Compound; Symmetry; Functional; Result
NaBa₄Ge₃S₁₀Cl; P6₃; r²SCAN+SOC; "hole-band spin splitting 7 meV; coefficient α of the SOC-induced valence-band spin splitting 0.09 eV Å; conduction-band spin splitting 0.00 meV"
Y₄Mg₃ intermetallic; I4/mmm; DFT-r2SCAN; Y 4d partial density of states at the Fermi level per eV per Y atom 0.76
Sr3Mg4Pt4; Immm; DFT-r2SCAN; "average Bader charge of Sr 1.34 e; average Bader charge of Mg 1.46 e; average Bader charge of Pt -2.46 e"
Nb₁₂InGa₃ intermetallic; Pmmm; DFT-r2SCAN; "σ_abs/V for a small spherical nanoparticle in water at λ = 400–700 nm 11 μm²/μm³; σ_abs/V for a small spherical nanoparticle in water at λ = 700–1350 nm 4.7 μm²/μm³"